{"formula": "a-Ga-Zn-O (cation ratio Ga:Zn = 5:1)", "case": "Ga atom (bonded to 4 O; 2.62 Å from the defect) (the lower in coupling of 2 such) at interstitial H (charge -1; as H on metal; nearest metals Zn at 1.7 Å, Ga at 1.7 Å, Ga at 2.6 Å, Ga at 2.6 Å and Ga at 3.3 Å)", "xc": "HSE06 on r2SCAN geometries", "remark": "such values missed their lab check; a learned potential made the glass; usually not the lowest form at this charge", "⁷¹Ga C_Q [MHz]": -20.4}
{"formula": "a-In-Ga-O (cation ratio In:Ga = 1:5)", "case": "Ga atom (bonded to 4 O at 1.84 to 1.88 Å) (the lower in coupling of 2 such), quenched sample no. 8, free of defects", "xc": "r2SCAN meta-GGA", "remark": "such values missed their lab check; a learned potential made the glass", "⁷¹Ga C_Q [MHz]": -15.9, "asymmetry parameter η of the electric field gradient tensor": 0.61}
{"formula": "amorphous Ga-Zn oxide (Ga:Zn = 1:1)", "case": "Ga atom (bonded to 4 O; 3.83 Å from the defect) at an O vacancy holding one H (charge +1; as H on metal; the missing O was bonded to 2 Ga and 1 Zn; nearest metals Ga at 1.8 Å, Ga at 1.9 Å, Zn at 2.6 Å, Zn at 2.9 Å and Ga at 3.3 Å)", "xc": "LAK on r2SCAN geometries", "remark": "such values missed their lab check; a learned potential made the glass", "⁷¹Ga C_Q [MHz]": 9.4}
{"formula": "a-InGaZnO (In:Ga:Zn = 1:4:1)", "case": "Ga atom (bonded to 5 O at 1.86 to 2.06 Å), quenched sample no. 4, free of defects", "xc": "r2SCAN meta-GGA", "remark": "such values missed their lab check; a learned potential made the glass", "⁷¹Ga C_Q [MHz]": -12.1, "asymmetry parameter η of the electric field gradient tensor": 0.89}
{"formula": "amorphous In-Ga oxide (In:Ga = 1:2)", "case": "Ga atom (bonded to 4 O; 2.73 Å from the defect) at interstitial H (charge -1; as a hydroxyl; nearest metals Ga at 2.4 Å, Ga at 2.6 Å, In at 2.6 Å, Ga at 2.7 Å and In at 3.0 Å)", "xc": "r2SCAN meta-GGA", "remark": "such values missed their lab check; a learned potential made the glass; metals trap two of the electrons, and in HSE06 such forms are almost never as stable as charge +1", "⁷¹Ga C_Q [MHz]": 12.0, "asymmetry parameter η of the electric field gradient tensor": 0.61}
{"formula": "amorphous Ga-Zn oxide (Ga:Zn = 2:1)", "case": "Ga atom (bonded to 4 O; 2.99 Å from the defect) at an O vacancy holding two H (charge +2; as one H on metal and a hydroxyl; the missing O was bonded to 2 Ga and 1 Zn; nearest metals Ga at 1.8 Å, Ga at 1.9 Å, Zn at 3.2 Å, Ga at 3.4 Å and Ga at 3.5 Å)", "xc": "LAK on r2SCAN geometries", "remark": "such values missed their lab check; a learned potential made the glass", "⁷¹Ga C_Q [MHz]": -28.8}
{"formula": "amorphous In-Ga-Zn oxide (In:Ga:Zn = 2:3:1)", "case": "Ga atom (bonded to 5 O; 3.25 Å from the defect) at an O vacancy (charge 0; the missing O was bonded to 2 In and 2 Ga; nearest metals Ga at 1.6 Å, In at 1.8 Å, In at 2.5 Å, Ga at 2.8 Å and Zn at 2.9 Å)", "xc": "LAK on r2SCAN geometries", "remark": "such values missed their lab check; a learned potential made the glass", "⁷¹Ga C_Q [MHz]": -16.8}
{"formula": "amorphous form of Ga2O3", "case": "Ga atom (neighbours O at 1.85, 1.88, 1.96, 2.01 and 2.17 Å; nearest metal Ga at 3.03 Å; 1.77 Å from the defect) at an O vacancy (charge +2; the missing O was bonded to 3 Ga; nearest metals Ga at 1.8 Å, Ga at 2.5 Å, Ga at 2.5 Å, Ga at 2.5 Å and Ga at 3.1 Å)", "xc": "HSE06 on r2SCAN geometries", "remark": "such values missed their lab check; a learned potential made the glass; includes a lasting rearrangement of the glass", "⁷¹Ga C_Q [MHz]": -18.0, "asymmetry parameter η of the electric field gradient tensor": 0.74}